Simulation summary

Calculations on CuZnO₃H₃Cl (P2₁/m) with r2SCAN+U+rVV10 yield a magnetic moment of 0.00 μB per atom.

With r2SCAN shifted to the HSE06 gap, we obtain for karrooite (magnesium dititanate) a refractive index in the long-wavelength limit of 2.09, a high-frequency dielectric constant of 4.37, a refractive index at 589 nm of 2.15, a Δn (long-wavelength limit) of 0.094, an optical anisotropy Δn (589 nm) of 0.100 and an Abbe no. of 25. Experiment gives MgTi2O5 (Cmcm) a refractive index of 2.11 (at 589 nm, least principal value).

With r2SCAN, we obtain for Ga₂Nb₅Sb (I4/mcm) a 450 nm reflectance of 49 %, a 550 nm reflectance of 50 %, a 633 nm reflectance of 51 % and a 650 nm reflectance of 51 %.

Calculations on AlZn₂Sc₂ (P4/mbm) with r2SCAN yield an ε1 at 633 nm of -4.8 and an imaginary dielectric function ε2(633 nm) of 18.

With r2SCAN+rVV10, we obtain for TlLa2AgS4 (Cmcm) a mean Bader charge on thallium atoms of 0.66 e, a mean Bader charge on silver atoms of 0.28 e, a mean Bader charge on lanthanum atoms of 1.90 e and a mean Bader charge on sulfur atoms of -1.19 e.

With r2SCAN, we obtain for Pt₃Ni (Pmmm) an ε1 at 633 nm of -18 and an imaginary dielectric function ε2(633 nm) of 26.

Calculations on IrFe₁₄Ge (Cmmm) with r2SCAN yield a magnetic moment of 2.39 μB per atom.

Calculations on SnMo6Se8 (R-3) with r2SCAN yield a density of states at the Fermi level of 0.45 per eV per atom.